Al1 Gd3 O6 (Cmc21) by r2SCAN -> magnetic moment per atom 0.7 μB/atom